Sn<sub>3</sub>ZrS<sub>8</sub>, 2D sheet, uniaxial ΔL/L<sub>0</sub> = +1.5% along the in-plane direction orthogonal to a shortest lattice vector
functional: GGA-PBE
mean electron effective mass: 0.39 electron masses

InCuAgRh [Pmmm, no. 47]
functional: GGA-PBEsol
density of states within about 0.2 eV of the Fermi level: 0.233 states/eV per atom
mean Fermi velocity: 6.876 10⁵ m/s

ThC<sub>12</sub> [Fm-3m, no. 225]
functional: GGA-PBEsol
formation energy: 1.77 eV per atom

Pb<sub>2</sub>SiC [Cm, no. 8]
functional: GGA-PBE
volume: 22.9 Å³ per atom